DFT results

| Compound | Symmetry | Case | Functional | Remark | Result |
|---|---|---|---|---|---|
| HfO4Zr | No. 7 | Y–vacancy complex (YZr–VO), an ordered alloy, in its lowest form at each charge | DD-r2SCAN | not checked against measurements | trace of the relaxation volume tensor for q = +1, EF at the VBM 4.7 Å3; ΔV_rel (q = +1, EF = EC) 6.8 Å3; slope of defect formation energy vs. (001) biaxial tensile strain, charge state +1, Fermi level at VBM -45 meV/%; strain derivative of the defect formation energy under uniaxial tension along [100], charge state +1, Fermi level at the VBM -28 meV/% |
| pristine W(110) after an uptake of 1.2 Cl atoms nm⁻² | - | recoil ejection of WCl from the surface, kick along the outward normal to the group WCl as a whole with ligands that it shared with its neighbours, which has 10 W-W and 2 Cl-W bonds to the surface and whose W lies 1.91 Å below the highest atom, 0.85 nm² cell at 0 K | r2SCAN+rVV10 on r2SCAN geometries | the same calculation in r2SCAN missed its lab check on differences between elements' cohesive energies | single-point removal energy of neutral WCl with no geometry optimization 11.33 eV |
| bare Mo(110) | - | C atom (bonded to O and Co) of intact adsorbed Co(CO)3(NO), coverage 0.89 per nm² | r2SCAN ΔSCF on r2SCAN+rVV10 geometries | its lab check passed, but had no case like this | EB(C 1s) (EF = 0, calibrated to one experimental line) 285.87 eV |
| Co diffusion along the Σ11 [1-10] symmetric tilt boundary with a (113) boundary plane in fcc Ir | - | - | r²SCAN | this method missed its lab check | Em(Co_Ir–V_Ir) along [1-10] 1.32 eV; Em(Co_Ir–V_Ir) along [33-2] 2.44 eV |
| θ-Al2O3 | - | Al vacancy defect (VAl), on the Al site with 4 O neighbours at a mean 1.77 Å, net spin 1 μB at charge -2 and 0 μB at charge -3 | r²SCAN | an unsure charge correction | mass-weighted lattice relaxation ΔQ between the -2 and -3 charge states 1.49 amu^½ Å; maximum ionic displacement between the -2 and -3 charge states 0.15 Å |
| bare Re(0001) | - | ordered monolayer of the carboxylic acid C11H5F17O2 (R-COOH → RCOO* + ½ H2, R = 1H,1H,2H,2H-perfluorodecyl) | r2SCAN+rVV10 on rev-vdW-DF2 geometries | this kind of calculation missed its lab check | optimal packing density among 2.54, 3.05 and 3.81 (lowest energy per molecule) 3.81 molecules/nm² |
| nitrogen-vacancy–fluorine complex near the interface of SiO2-capped GaN(1-100) | - | 0.5 Å into the GaN from interface 1 | r²SCAN | one site in one model; includes a wider rearrangement of the stack; not checked against measurements | binding energy of F (positive for bound) referenced to the F interstitial 5.2 Å deep in GaN, EF at midgap of GaN 3.34 eV |
| 4H-CSi | No. 186 | Cl at the C position (ClC), 4H polytype, hexagonal (h) C site, charge -1 | r²SCAN | - | d(Cl–Si) for the 2 closest Si atoms 2.18 Å; spring constant along the Cl–Si axis for each of the 2 nearest Si atoms 4.8 eV/Å²; d(Cl–Si) for the 3rd nearest Si atom 2.60 Å; spring constant for stretching between chlorine and the 3rd closest silicon atom 0.7 eV/Å²; 4th shortest Cl–Si interatomic distance 2.65 Å; Cl–Si stretching force constant for the 4th nearest Si atom 1.2 eV/Å² |
| solid Zr(C11H19O2)4 (C11H19O2 has SMILES CC(C)C(=O)C=C([O-])CC(C)(C)C) | - | molecular crystal, space group C2/c, 2 formula units per primitive cell, hypothetical packing copied from the Hf analogue | PBE0-D4//rev-vdW-DF2 | the same calculation in rev-vdW-DF2 missed its lab check on differences between like compounds; melting and decomposition are ignored; this method overstates metal-organics' vapor pressures, on average over tenfold; a very soft mode may overstate the entropy and pressure | log10 of the vapor pressure in Pa at 25 °C -5.7; log10 of the vapor pressure in Pa at 200 °C 4.5; log10 of the vapor pressure in Pa at 250 °C 6.2; log10 of the vapor pressure in Pa at 300 °C 7.5; temperature at which the vapour pressure of the solid reaches 1 Torr 416 K |
| single interstitial Ti atom in a-Al2O3 | - | charge 0, mean over cells' lowest sites | HSE06 on r2SCAN geometries | not checked against measurements; a learned potential made the glass; charge or spin leaves the guest in some cells | dissolution energy with respect to a free Ti atom -2.42 eV |
| zinc-blende AsGa | - | B–Cu complex (BGa–CuGa), charge -1, Cs symmetry, local vibrational mode: the highest of 3 | r²SCAN | a nearby empty level may soften the modes too much | harmonic vibrational frequency 516 cm⁻¹; ω_harm (64-site cell, 1 k-point) 526 cm⁻¹; ω_harm (defect B: ¹¹B → ¹⁰B) 539 cm⁻¹ |
| the product complex of the gas-phase ligand exchange MoO2F2 + Al(N(CH3)2)3 → MoO2(N(CH3)2)F + Al(N(CH3)2)2F | - | singlet | ωB97X-D3(BJ) | - | entropy difference ΔS vs. free reactants (298 K, 1 bar) -178.3 J/(mol K); r(Mo–N) for the extra bond linking the two reactants 2.10 Å; Mayer bond order (MBO) of the additional Mo–N bond linking the reactants 0.64; r(F–Al) for the extra bond linking the two reactants 1.72 Å; Mayer bond order (MBO) of the additional F–Al bond linking the reactants 0.81; overall charge on the first reactant's atoms by Hirshfeld (stockholder) partitioning -0.35 e |
| AlN(0001) with 0.75 ML F (three per four top-layer Al atoms) | - | recoil ejection of AlF2 from the surface, kick along the outward normal to the group AlF2 as a whole with ligands that it shared with its neighbours, which has 3 Al-N and 2 F-Al bonds to the surface and whose Al lies 1.69 Å below the highest atom, 1.00 nm² cell at 0 K | r2SCAN molecular dynamics | not checked against measurements; the threshold for a recoil of one of its atoms alone could be quite different | recoil ejection threshold 18.6 eV; threshold recoil energy divided by the unrelaxed removal energy 1.34 |
| hydroxyl-covered monoclinic HfO2(-111) with OH densities of 2.3 nm⁻² (terminal) and 2.3 nm⁻² (bridging) | - | C atom (in C4H12NSi; bonded to 3 H and C; one of 2 alike) of the adsorbed product of the step O-H* + SiH2(NEt2)2 → O-SiH2(NEt2)* + HNEt2, coverage 0.76 per nm² | r2SCAN+rVV10 | the product may have lower forms | bonded C–H distance 1.09 Å; carbon–carbon bond length 1.52 Å; height along the surface normal, measured from the adsorbate-free slab's topmost heavy atom 2.1 Å |
| a-In-Zn-O (cation ratio In:Zn = 1:5) | - | Zn atom (bonded to 4 O; 2.58 Å from the defect) at interstitial H (charge +1; as a hydroxyl; nearest metals Zn at 2.4 Å, Zn at 2.4 Å, Zn at 2.5 Å, Zn at 2.6 Å and Zn at 2.7 Å) | r²SCAN | not checked against measurements; a learned potential made the glass; includes a lasting rearrangement of the glass; without the cell's charged background, about 0.2 eV higher per unit of positive charge; with the core hole its sign may differ | initial-state Zn 1s core-level binding energy shift relative to the Zn average in the defect-free film -0.02 eV; Zn 1s binding energy shift without final-state effects, relative to the same atom in the absence of the defect 0.01 eV |
| hydroxylated rutile SnO2(110) at terminal and bridging OH coverages of 4.7 and 4.7 per nm² | - | reaction O-H* + O-SnMe3* → (O)2SnMe2* + CH4 (later ligand exchange; following O-H* + SnMe4 → O-SnMe3* + CH4; the grafted Sn is bonded to one O of the surface), 1.29 nm² cell | transition-state theory on rev-vdW-DF2//r2SCAN+rVV10 | r2SCAN+rVV10 missed its lab check on barriers; sensitive to the slab's thickness | lg(k/s⁻¹) at 100 °C -1.1; lg(k/s⁻¹) at 200 °C 1.7; lg(k/s⁻¹) at 300 °C 3.6; lg(k/s⁻¹) at 400 °C 4.9 |
| diamond cubic Si | No. 227 | N–Ni complex (N_Si–Ni_i), net spin 1 μB at charge 0 and 0 μB at charge -1 | r²SCAN | this method missed its lab check | ε(−1/0) − Ev 0.31 eV; Ec − ε(−1/0) 0.47 eV |
| amorphous InGaZnO4 of low density (4.75 g/cm³) | - | O atom (bonded to 3 In and 1 Ga; 3.98 Å from the defect) at an O vacancy (charge +2; the missing O was bonded to 3 In and 1 Ga; nearest metals In at 2.0 Å, In at 2.2 Å, Ga at 2.4 Å, In at 2.8 Å and Zn at 3.6 Å) | r²SCAN | such values missed their lab check; a learned potential made the glass; includes a lasting rearrangement of the glass | C_Q(¹⁷O) 3.84 MHz; quadrupole asymmetry parameter η 0.83 |
| the aqueous cleavage of the Si-N bond of Si(NH2)F2-NHSiH3 (a cluster model of silicon nitride) by water (helped by NH3) | - | 3 further explicit waters, etchant at 1 mol/L, associative path | ωB97M-V/SMD//B3LYP-D4 | this method missed its lab check; the change with temperature is unreliable; ωB97M-V's Si-N barriers are far below those from measured etch rates | Gibbs free energy of activation ΔG‡ at 80 °C for the greatest climb from the reactants or any previously reached minimum 51.2 kJ mol⁻¹; lg(k/s⁻¹) per bond from Eyring theory at 80 °C and c(etchant) = 1 mol/L 5.3 |
| a shorted capacitor of polar (Pca21) HfO2 (111) between Ru(0001) electrodes | - | 6 cation planes thick, hcp Ru strained to fit the film, abrupt single-domain model, polarization counted from cubic fluorite, with 1/2 O removed and 1/2 N added for each outermost cation at its top interface, at the top electrode | PBEsol with a finer k-mesh on r2SCAN+rVV10 geometries | the same calculation in r2SCAN+rVV10 missed its lab check; includes any change in the interface's bonding | ΔΦB for electrons (P away from electrode − P toward electrode) 0.11 eV |
| elementary step HCHO* → CH2* + O* on EtCp-covered Ru(0001) (1.9 EtCp nm⁻²) | - | 1.59 nm² cell | harmonic transition-state theory on r2SCAN+rVV10//rev-vdW-DF2 | the same calculation in rev-vdW-DF2 missed its lab check on clean surfaces' barriers | log10 k_fwd (s⁻¹) at 200 °C 1.8; log10 k_fwd (s⁻¹) at 300 °C 3.8; log10 k_fwd (s⁻¹) at 400 °C 5.3 |
| atomic H on CO-precovered (6.6 nm⁻²) Al/Co-terminated CoAl(110) | - | 0.91 nm² cell | rev-vdW-DF2 | - | nearest-neighbour H_ads–Co_surf distance 1.56 Å |
| pristine Cu(111) after an uptake of 9.1 O atoms nm⁻² | - | recoil ejection of O from the surface, kick along the outward normal to the O atom, which has 3 O-Cu bonds to the surface and is outermost, 0.66 nm² cell at 0 K, one trajectory after a recoil of 6.88 eV | r2SCAN molecular dynamics | - | restoring force on O at 6.1 fs 4.58 eV/Å; restoring force on O at 13.59 fs 4.86 eV/Å; restoring force on O at 24.32 fs 1.56 eV/Å; restoring force on O at 35.96 fs 0.91 eV/Å; restoring force on O at 53.2 fs 0.38 eV/Å |
| fourth transition state in the aqueous cleavage of the Si-Si bond of Si(SiH3)F2-SiH3 (a cluster model of silicon) by HF2⁻ | - | 4 further explicit waters, etchant at 1 mol/L, associative path; at this point: 2 H transfers | ωB97M-V/SMD//B3LYP-D4 | - | central Si atomic charge (IAO) 1.67 e; IAO partial charge of the leaving silicon atom -0.24 e |